crystal & symmetry & theory & remark & result \\
\hline
Fe2O5 & C2/m & PBEsol+SOC & not the ground state & electronic DOS in a window of about ±0.2 eV centered on the Fermi energy 0.843 states/eV per atom; maximum local spin moment 1.313 μ_B; maximum absolute local orbital moment 0.002 μ_B \\
CaLaPd2Sb2 & P-3m1 & PBEsol & - & mass per unit volume 7.339 g cm⁻³; mean nearest-neighbour distance 2.835 Å; lattice parameter a 4.528 Å; lattice constant c 8.095 Å; average Ca-site bond length (12 nearest neighbors) 3.266 Å \\
hexagonal GeLaPt & P6$_{3}$/mmc & HSE06 & doubtful: it includes the strain energy of another functional's geometry & ΔE$_{f}$ -1.2 eV per atom \\
CdRuNiPb & F-43m & LDA & - & ΔE$_{f}$ 0.3 eV per atom \\